| formula | space group | system | functional | remark | result |
|---|---|---|---|---|---|
| CsGaC7Sb2 | C2/m | (010) surface | r²SCAN+rVV10 | - | E_surf 0.14 J/m2 |
| Al1 As4 Ga6 Te4 | F4̄3m | (110) surface | r²SCAN+rVV10 | - | E_surf 0.54 J/m2 |
| LaBiGa2O6 | Cmc21 | - | HSE | - | computed Eg^dir 4.80 eV |
| Cu1 Ga2 H1 O4 | P2₁/m | - | r²SCAN+D4 | - | K0 147 GPa |
| Au6 Mo7 Nb4 Si20 | I4/mmm | - | r²SCAN | - | shear modulus G 115 GPa; Young's modulus of elasticity 288 GPa |
| F8 Te1 Xe1 | R3̄ | - | r²SCAN+rVV10 | - | magnetization M 0.00 μB per atom |
| F3 O6 Sb1 Ta2 | P3̄c1 | - | r²SCAN | - | elongation of the Wulff shape 1; flatness of the crystal's equilibrium form 1.56; largest {hkl} Wulff area fraction 35 %; mean specific surface energy of the Wulff polyhedron 0.98 J/m2; E_form (5 nm NP) -2.674 eV per atom; sphericity of the Wulff shape 0.90 |
| AgAlF6 | R-3 | (01-12) surface | HSE06, as a correction to r²SCAN | - | ionisation energy calculated with HSE06 11.00 eV; electron affinity (EA) from the HSE06 hybrid functional 8.12 eV |
| NaBaAlWO6 | F-43m | (100) surface | r²SCAN | may be polar | E_surf 1.25 J/m2 |
| CuHfRuNb7O21 | P1 | (010) surface | r²SCAN | - | E_surf 1.09 J/m2 |
| P11 Pd12 S13 | P1 | - | r²SCAN | - | crystal density 5.00 g/cm³; ΔE vs. competing phases 31 meV per atom; cohesive energy (E_coh) 3.94 eV per atom; electronic density of states at the Fermi level N(EF) 0.19 per eV per atom |
| SmGaN | P4/nmm | - | r²SCAN | - | enthalpy of formation -1.11 eV per atom |